{"formula": "the reaction N2H4* → NH2NH* + H* on Mo(321) precovered with 2.4 (Cp) per nm²", "case": "1.67 nm² cell", "xc": "optB88-vdW//rev-vdW-DF2", "remark": "the same calculation in rev-vdW-DF2 missed its lab check on clean surfaces' barriers; the layer has a lower arrangement that the search missed; any barrier to entering the layer is left out", "TS energy vs. gas-phase reactant [eV]": -1.12}
{"formula": "reaction IrCp(CO)2* → Ir(cyclo[CCHCHCHCH])(CO)2* + H* on Ir(211) precovered with 5.5 H per nm²", "case": "surface cell area 1.82 nm²", "xc": "rev-vdW-DF2", "remark": "this method missed its lab check on clean surfaces' barriers", "TS energy vs. gas-phase reactant [eV]": -2.87, "change in transition-state energy from the clean surface, with both energies relative to the gas [eV]": 1.30}
{"formula": "bond-breaking step CH3CH2OH* → CH3CHOH* + H* on oxygen-precovered ruthenium (0001), 9.8 O nm⁻²", "case": "surface cell area 1.02 nm²", "xc": "optB88-vdW//rev-vdW-DF2", "remark": "the same calculation in rev-vdW-DF2 missed its lab check on clean surfaces' barriers; the barrier may be too high, as the path starts above the reactants' lowest state; any barrier to entering the layer is left out", "TS energy vs. gas-phase reactant [eV]": 0.05}
{"formula": "cleavage of Si3H8* into SiH3SiH2SiH2* and H* on the (100) face of Co/Si-terminated CoSi predosed with 3.2 Me-amd per square nanometre", "case": "1.56 nm² cell, Me-amd: N,N'-dimethylacetamidinate", "xc": "optB88-vdW//rev-vdW-DF2", "remark": "the same calculation in rev-vdW-DF2 missed its lab check on clean surfaces' barriers; the layer has a lower arrangement that the search missed", "TS energy vs. gas-phase reactant [eV]": -0.33}
{"formula": "the reaction Rh(CH2CHCH2)3* → Rh(CH2CHCH2)2(CH2CHCH)* + H* on Rh(111) precovered with 7.6 CO per nm²", "case": "1.57 nm² cell", "xc": "RPBE//rev-vdW-DF2", "remark": "any barrier to entering the layer is left out", "TS energy vs. gas-phase reactant [eV]": 0.92}
{"formula": "RuF5* → RuF4* + F* on RuAl(100), Al-terminated, 4.7 C2H5 nm⁻² precoverage", "case": "surface cell area 1.07 nm²", "xc": "r²SCAN+rVV10//rev-vdW-DF2", "remark": "the same calculation in rev-vdW-DF2 missed its lab check on clean surfaces' barriers; the layer rearranges into a higher form than its reference, and a lower one may exist", "TS energy vs. gas-phase reactant [eV]": -7.19, "change in transition-state energy from the clean surface, with both energies relative to the gas [eV]": 1.30}
{"formula": "SiH3N(CH3)2* → SiH2N(CH3)2* + H* on NiSi2(111), Si-terminated, 7.8 CO nm⁻² precoverage", "case": "surface cell area 1.15 nm²", "xc": "optB88-vdW//rev-vdW-DF2", "remark": "the same calculation in rev-vdW-DF2 missed its lab check on clean surfaces' barriers; the layer has a lower arrangement that the search missed; the layer is metastable; any barrier to entering the layer is left out", "TS energy vs. gas-phase reactant [eV]": 0.02}
{"formula": "the reaction WOF4* → WOF3* + F* on Si-terminated tetragonal WSi2(112) precovered with 5.6 I per nm²", "case": "1.24 nm² cell", "xc": "r²SCAN+rVV10//rev-vdW-DF2", "remark": "the same calculation in rev-vdW-DF2 missed its lab check on clean surfaces' barriers; the layer has a lower arrangement that the search missed; the surface itself rearranges; the layer rearranges into a higher form than its reference, and a lower one may exist; may include a further rebuilding of the surface", "TS energy vs. gas-phase reactant [eV]": 0.50}